DFT results

- C₆H₅Cl₂N (#14): r²SCAN+rVV10 m_e* along b 2.4 m_e, electron effective mass at 11° from c* 9.2 m_e
- PbTlPSe₄ (#33): r²SCAN+rVV10 m_e* along b 0.36 m_e, electron effective mass along the a axis 0.41 m_e, electron effective mass along [001] 0.46 m_e
- UCrO₄ (#60): r²SCAN+U electron effective mass along the a axis 5.6 m_e, electron effective mass along [001] 7.8 m_e, m_e* along b 31 m_e
- OsBeSi (I4mm): r²SCAN effective mass of conduction electrons within the a–b plane 0.67 m_e, electron effective mass along [001] 0.38 m_e